Calculated properties

Calculations on Hf6Zn6N in Fd-3m with r2SCAN meta-GGA yield a principal component of the electric field gradient at the hafnium site of 11.9 ×10²¹ V/m², an EFG asymmetry parameter η at the Hf site of 0.14, a Hf quadrupolar coupling constant CQ (absolute value) of 966 MHz, a max. NQR freq. (Hf) of 207 MHz and a principal component of the electric field gradient at the nitrogen site of 0.00 ×10²¹ V/m². Calculations on triple perovskite Os₂Ba₃NaO₉ with r2SCAN meta-GGA yield a Ba 5p orbital occupancy per atom of 5.9, an occupied Ba 5p band center relative to the Fermi level of -12.18 eV, an Os 5d orbital occupancy per atom of 5.2, an occupied Os 5d band center relative to the Fermi level of -5.22 eV, an O 2p orbital occupancy per atom of 5.0 and an occupied O 2p band center relative to the Fermi level of -3.63 eV. Calculations on Mn₂ZnK₃F₉ in P-3m1, #164 with r2SCAN+U yield a V/N of 14.2 A^3/atom. Calculations on Cs3MnCl7 in P4/mbm with r2SCAN+U+rVV10 yield an average Bader volume of Cs of 37.6 Å3, an average Bader volume of Mn of 8.3 Å3 and an average Bader volume of Cl of 31.2 Å3. With r2SCAN meta-GGA, we obtain for Ga₂Pt₃Yb in P6/mmm, #191 a calculated band gap with SOC of 0.00 eV. Calculations on Ga₃Nb₄Zr₂C₃ in C2/c, #15 with r2SCAN meta-GGA yield a Zr 4d orbital occupancy per atom of 2.9, an occupied Zr 4d band center relative to the Fermi level of -2.83 eV, a Nb 4d orbital occupancy per atom of 4.1, an occupied Nb 4d band center relative to the Fermi level of -3.21 eV, a Ga 4s orbital occupancy per atom of 1.1 and an occupied Ga 4s band center relative to the Fermi level of -6.51 eV. Calculations on Au₂MgBa₂ in Ibam, #72 with r2SCAN meta-GGA yield a Bader partial charge averaged over Ba sites of 1.21 e, a Bader partial charge averaged over Mg sites of 1.33 e and a Bader partial charge averaged over Au sites of -1.88 e. Calculations on FeHf₆As₂ in P-62m, #189 with r2SCAN meta-GGA yield a hafnium 5d density of states at the Fermi energy per eV per hafnium atom of 0.63, an iron 3d density of states at the Fermi energy per eV per iron atom of 0.80, an arsenic 4s density of states at the Fermi energy per eV per arsenic atom of 0.006 and an arsenic 4p density of states at the Fermi energy per eV per arsenic atom of 0.054. Calculations on PtAgSbS₃ in P2₁2₁2₁, #19 with r2SCAN meta-GGA yield a Bader partial charge averaged over Ag sites of 0.44 e, a Bader partial charge averaged over Pt sites of 0.23 e, a Bader partial charge averaged over Sb sites of 1.22 e and a Bader partial charge averaged over S sites of -0.63 e. Calculations on the 119Sn Mössbauer spectrum of SnBaTe₂F in P4/nmm, #129 with r2SCAN+rVV10 yield a Sn isomer shift relative to CaSnO₃ or SnO₂ of 2.75 mm/s, a quadrupolar splitting for Sn of 1.31 mm/s, a principal component of the electric field gradient at the tin site of -15.8 ×10²¹ V/m² and an EFG asymmetry parameter η at the Sn site of 0.00. With HSE06 hybrid DFT, we obtain for tolbachite (CuCl₂) in C2/m, #12 a calculated energy gap of 2.88 eV. With r2SCAN meta-GGA, we obtain for CaMnOS in P63mc a ΔE to next VB (same spin) of 0.00 eV. Calculations on Mg2Au4Ga in C2/m with r2SCAN meta-GGA yield a closest Au–Ga contact distance of 2.59 Å and a closest Mg–Au contact distance of 2.67 Å. With r2SCAN+rVV10, we obtain for K2TcI4Cl2 in C2/m an electron DOS mass mde of 7.0 m_e, a CB effective density of states at 300 K of 4.7e+20 cm^-3, an energy of the next same-spin conduction band above the lowest conduction band of 0.05 eV, a hole effective mass of 0.85 m_e, a hole density-of-states effective mass of 1.3 m_e and an effective DOS Nv (T = 300 K) of 3.6e+19 cm^-3. With r2SCAN meta-GGA, we obtain for CrMgB₄ in I-4m2, #119 a stiffness coefficient c11 of 435 GPa, a stiffness coefficient c12 of 66.3 GPa, a stiffness coefficient c13 of 60.2 GPa, a stiffness coefficient c33 of 549 GPa, a stiffness coefficient c44 of 206 GPa and a stiffness coefficient c66 of 168 GPa. Calculations on GaCrRh₂ in P4/mmm, #123 with r2SCAN meta-GGA yield an interband imaginary permittivity ε″ at 0.5 eV of 56, an interband imaginary permittivity ε″ at 0.75 eV of 39, an interband imaginary permittivity ε″ at 1 eV of 39, an interband imaginary permittivity ε″ at 1.25 eV of 37, an interband imaginary permittivity ε″ at 1.5 eV of 25 and an interband imaginary permittivity ε″ at 2 eV of 21.